First-principles data

DFT (r2SCAN) gives TaWNi2B2 (tantalum tungsten nickel boride) in Pmn2_1 a mass density of 13.27 g/cc, an energy above the convex hull of competing phases of 9 meV/atom, an E_coh of 6.80 eV/atom and an electronic DOS g(EF) of 0.50 per eV per atom. DFT (r2SCAN) gives Hf2BN in Cmcm a mass density of 12.91 g/cc, an energy above the convex hull of competing phases of 63 meV/atom, an E_coh of 7.27 eV/atom and an electronic DOS g(EF) of 0.24 per eV per atom. DFT (r2SCAN) predicts that Sr7LaTa4Nb2V2O24 in C2 has a mass density of 6.91 g/cc, an energy above the convex hull of competing phases of 42 meV/atom, an E_coh of 6.64 eV/atom and an electronic DOS g(EF) of 0.09 per eV per atom. DFT (r2SCAN) gives Ti3AlN (titanium aluminum nitride) in Cmcm a mass density of 4.44 g/cc, an energy above the convex hull of competing phases of -26 meV/atom, an E_coh of 5.57 eV/atom and an electronic DOS g(EF) of 0.55 per eV per atom. DFT (r2SCAN) predicts that Au3Ge2Si3P6 in I-43m has a mass density of 6.38 g/cc and an E_coh of 3.89 eV/atom. DFT (r2SCAN) gives BiBr3 (bismuth bromide) in R-3c a mass density of 5.39 g/cc, an energy above the convex hull of competing phases of 41 meV/atom and an E_coh of 2.37 eV/atom. When BiBr3 (P21/c) is measured, the density is 5720 kg/m³ (298 K) and the cohesive energy is 1.96 eV per atom (heats of formation). DFT (r2SCAN) gives Sr4Zn4Sn19 intermetallic in I-43m a mass density of 5.79 g/cc, an energy above the convex hull of competing phases of 61 meV/atom and an E_coh of 3.00 eV/atom. DFT (r2SCAN) gives C15 YCo2 (without spin polarization) a mass density of 7.84 g/cc, an E_coh of 4.44 eV/atom and an electronic DOS g(EF) of 0.962 per eV per atom. DFT (r2SCAN) gives Co2TaSn in Fm-3m a mass density of 11.93 g/cc, an energy above the convex hull of competing phases of 88 meV/atom, an E_coh of 5.27 eV/atom and an electronic DOS g(EF) of 0.25 per eV per atom. DFT (r2SCAN) gives CaCo2B2 in I4/mmm a mass density of 4.83 g/cc, an E_coh of 5.11 eV/atom and an electronic DOS g(EF) of 0.158 per eV per atom. r2SCAN+U gives ZrWO4 (zirconium tungsten oxide) in R-3m a mass density of 8.88 g/cc and an energy above the convex hull of competing phases of 53 meV/atom. r2SCAN+rVV10 predicts that NaBr2Cl in Pnma has a mass density of 3.20 g/cc and an E_coh of 2.38 eV/atom. r2SCAN+U predicts that Cu2Ta4O11 in C2221 has a mass density of 8.15 g/cc and an energy above the convex hull of competing phases of 25 meV/atom. DFT (r2SCAN) gives Hf4CN3 in P-3m1 a mass density of 13.22 g/cc, an energy above the convex hull of competing phases of 155 meV/atom, an E_coh of 7.52 eV/atom and an electronic DOS g(EF) of 0.19 per eV per atom. DFT (r2SCAN) gives SrNiH3 (strontium nickel hydride) in Cmcm a mass density of 4.27 g/cc, an energy above the convex hull of competing phases of 17 meV/atom and an E_coh of 3.16 eV/atom. DFT (r2SCAN) predicts that HfGeO4 in Cmmm has a mass density of 7.96 g/cc, an energy above the convex hull of competing phases of 119 meV/atom and an E_coh of 6.31 eV/atom.